DFT results

formula & symmetry & system & method & result \\
\hline
wurtzite InN & P63mc & -3% biaxial strain in the (10-10) plane & DFT (PBE) & strain energy 19.32 meV/atom; ⟨σ$_∥$⟩ (tension positive) -6.377 GPa \\
gallium vanadate (GaVO$_4$) & Pmc2$_1$, #26 & biaxially strained by -2% in the (001) plane & PET-MAD-S 1.6 (machine-learned potential) & strain energy 7.289 meV/atom; ⟨σ$_∥$⟩ (tension positive) -5.403 GPa \\
Hf$_2$WMo$_3$N$_6$ & P3m1, #156 & +1.6% strain applied along the [0001] axis & PET-OMAD-S (machine-learned potential) & strain energy 4.356 meV/atom; longitudinal stress in uniaxial tension (+) or compression (−) 8.261 GPa \\
Tl-2201 (Tl$_2$Ba$_2$CuO$_6$) & I4/mmm, #139 & +4.5% strain applied along the [110] axis & PET-MAD-S 1.6 (machine-learned potential) & strain energy 10.39 meV/atom; longitudinal stress in uniaxial tension (+) or compression (−) 4.500 GPa \\
Pd$_3$Sn & Pmmn, #59 & under biaxial strain of +1.6% in the (100) plane, other dimensions fixed & PET-OMat-S (machine-learned potential) & strain energy 8.200 meV/atom; ⟨σ$_∥$⟩ (tension positive) 4.761 GPa \\
Cd$_3$In$_2$SnO$_8$ & Cm, #8 & under biaxial strain of +1.6% in the (010) plane, other dimensions fixed & DFT (PBEsol) & strain energy 5.091 meV/atom; ⟨σ$_∥$⟩ (tension positive) 3.655 GPa \\
PbCdTe$_2$ & C2/m, #12 & under biaxial strain of -1.5% in the (001) plane, other dimensions fixed & DFT (PBEsol) & strain energy 5.479 meV/atom; ⟨σ$_∥$⟩ (tension positive) -1.927 GPa \\
Ge3Si3N8 & R3 & +1.5% shear strain between [0001] and [11-20] & PET-OMat-S (machine-learned potential) & strain energy 0.832 meV/atom; shearing stress (τ) 1.654 GPa \\
c-boron nitride & - & +2.4% strain applied along the [110] axis & DFT (r2SCAN) & strain energy 9.290 meV/atom; longitudinal stress in uniaxial tension (+) or compression (−) 20.59 GPa \\
HgZn$_5$S$_4$Se$_2$ & Cm, #8 & biaxially strained by +1% in the (001) plane & SevenNet-0+D3(BJ) (machine-learned potential) & strain energy 1.561 meV/atom; ⟨σ$_∥$⟩ (tension positive) 1.148 GPa \\
2H-MoTe2 & P63/mmc & -2% biaxial strain in the (0001) plane & DFT-LDA & strain energy 10.67 meV/atom; ⟨σ$_∥$⟩ (tension positive) -3.563 GPa \\
CoCuGaSb & Pmc2$_1$, #26 & under biaxial strain of +2% in the (001) plane, other dimensions fixed & SevenNet-l3i5 (machine-learned potential) & strain energy 6.673 meV/atom; ⟨σ$_∥$⟩ (tension positive) 3.115 GPa \\